MnNi₄Pd₂Pt [P4/mmm] by PBEsol => B0 202 GPa
Fe₂N [Pbcn] by PET-OMat-S (machine-learned potential) => E_f -0.09 eV per atom; vs observed: formation enthalpy -0.9 kcal/mol (ζ orthorhombic)
BaNiO₃ [P6₃mc], -1% biaxial strain in the (10-10) plane by r2SCAN (remark: doubtful) => strain energy Es 2.192 meV per atom, average in-plane stress (σxx + σyy)/2 (tensile > 0) -2.366 GPa
MgCdZn3Se5 [Imm2] by TASK => directionally averaged hole effective mass (harmonic mean) 0.469 m_e
NiCr2S4 [C2/m] by TASK => DOS within ~0.2 eV of EF 0.532 states/eV per atom, spin polarisation in the vicinity of the Fermi level -11.83 %, largest local magnetic moment (spin contribution) 3.148 Bohr magnetons; vs observed: ordered moment 2 μB (monoclinic, for Cr, neutron diffraction)
Ag2CrSe2F [Pmmn], spins alternating (010) planes by mBEEF => largest local magnetic moment (spin contribution) 3.129 Bohr magnetons
BiCa₂CdP [Cmc2₁], -2.25% uniaxial strain along [100], other dimensions held by HSE06 => theoretical band gap 0.71 eV
Pd₃Sb₄Sr₂ [P4̄m2] by PET-OMat-S (machine-learned potential) => E_f -0.72 eV per atom
NiPd₅ [P6̄2m] by HSEsol => theoretical band gap 0.00 eV
CGe₈Si₃ [P3m1] by MACE-MPA-0 (machine-learned potential) => E_f 0.22 eV per atom
S₂Ta [R3̄m] by HSE12 => theoretical band gap 0.00 eV
Sc₂Zn [I4/mmm] by PET-OMat-S (machine-learned potential) (remark: without LO-TO splitting) => highest phonon wavenumber at q = 0 (without LO–TO splitting) 184 cm^-1
Cu₂DyPb [Fm3̄m] by PBEsol => DOS within ~0.2 eV of EF 2.252 states/eV per atom, Fermi-surface average of vF 1.011 10⁵ m/s, spin polarisation in the vicinity of the Fermi level -90.01 %, largest local magnetic moment (spin contribution) 4.662 Bohr magnetons
Br₃HgK [Pm3̄m] by LDA (remark: without LO-TO splitting) => highest phonon wavenumber at q = 0 (without LO–TO splitting) 175 cm^-1
Cu₅Sn [Cmmm] by r2SCAN => cell volume per atom 13.2 Å3/atom
SSeV [P6₃mc] by rev-vdW-DF2 (remark: not the ground state; doubtful) => DOS within ~0.2 eV of EF 0.831 states/eV per atom, modulus of rigidity (Hill average) 30.43 GPa, Young's modulus E in the Hill approximation 74.99 GPa, elastic stiffness c11 155.9 GPa, elastic stiffness c12 31.11 GPa, elastic stiffness c13 14.70 GPa